Within PBEsol, rutile TiO2 with 2 Al for Ti and 1 O vacancy in 16 formula units (lowest arrangement found, (101) film strained 50% of the way to the lattice of SnO2, space group P1, the ideal rutile cell's axes, single domain at 0 K and fixed strain) (remark: the same calculation in r2SCAN+rVV10 missed its lab check; the rutile cell can't hold a distortion that may lower it; for one orientation of the dopants; the cell is polar, so this may be a frozen ferroelectric's response; undoped rutile TiO2 comes out much too soft) is found to have a lowest principal static permittivity of 52.0, a middle principal static permittivity of 105 and a highest principal static permittivity of 151. Within PBEsol, CaTiO3 with the perovskite structure ((001) film clamped to the lattice of LaNiO3, space group P21/m, pseudocubic axes a ≤ b, single domain at 0 K and fixed strain) (remark: the same calculation in r2SCAN+rVV10 missed its lab check; a very soft mode makes the permittivity uncertain normal to the film; functionals disagree over twofold along one direction; its symmetry isn't settled; r2SCAN+rVV10 overestimates undoped CaTiO3's permittivity) is found to have a lowest principal static permittivity of 385, a middle principal static permittivity of 481 and a highest principal static permittivity of 5780.